tetragonal PtPdB2 in I-4m2, No. 119, at a pressure of 4.5 GPa | DFT (PBEsol) | atomic volume: 13 Å^3/atom
InNb2C MAX phase | MS-PBEl | atomic volume: 16 Å^3/atom
cubic SnRhTiLi in F-43m, No. 216 | r2SCAN meta-GGA | atomic volume: 15 Å^3/atom
MgAgPdZn in F-43m | DFT (PBEsol) | resistivity ρ at 300 K: 6 μΩ cm
rhombohedral LiRbBr2 in R-3m, No. 166 | DFT-LDA | static dielectric constant κ: 9
tetragonal Ru2LaSiGeN in I4mm, No. 107 | DFT (PBEsol) (remark: doubtful: the cell and its end members may not have kept one structure) | mixing energy relative to LaRu2Si2N and LaRu2Ge2N in the I4/mmm structure: -0.760 meV/atom
rhombohedral BaSiO3 in R-3m, No. 166 | AM05 | atomic volume: 12 Å^3/atom
orthorhombic Zn4SrBa in Imm2, No. 44 | DFT-LDA | near-Fermi-level density of states (DOS, window half-width ≈ 0.2 eV): 0.626 states/eV per atom
orthorhombic BiIrTe in Pca21, No. 29 | PET-MAD-S 1.6 (machine-learned potential) (remark: without LO-TO splitting) | highest phonon wavenumber at q = 0 (without LO–TO splitting): 184 cm^-1
cubic Rh4Zr4As3P in P-43m, No. 215 | r2SCAN meta-GGA | m_e*: 0.40 m₀
orthorhombic AgNa2Cl3 in Immm, No. 71, biaxially strained by +1% in the (001) plane | r2SCAN+rVV10 | strain energy per atom: 0.728 meV/atom | half-trace of the in-plane stress tensor (compression negative): 0.545 GPa
trigonal MgP2O6 in P-31m, No. 162, in the unit cell of MgAs2O6 | EV93 | theoretical minimum vertical band gap: 4.223 eV
LaPdO4 in P-1 | DFT (PBEsol) | B_0: 99 GPa
rhombohedral PtCo in R-3m, No. 166, in the unit cell of RhPt | r2SCAN meta-GGA | magnetic moment per atom: 1.1 μB/atom [observed: unstrained PtCo (L1_0, P4/mmm): saturation moment per atom 0.95 μB (sample only partially ordered, neutron diffraction)]
tetragonal PdMoTi in P4/nmm, No. 129 | PET-OMAD-S (machine-learned potential) | elastic stiffness constant C44: 78.25 GPa | Hill-averaged Poisson ratio: 0.332 | longitudinal sound velocity v_l (polycrystalline): 5.489 km s⁻¹ | transverse sound velocity v_t of the polycrystalline aggregate: 2.753 km s⁻¹ | Debye temperature from elastic constants: 371.6 K
monoclinic Pb2VI6 in C2/m, No. 12 | DFT-LDA | atomic volume: 37 Å^3/atom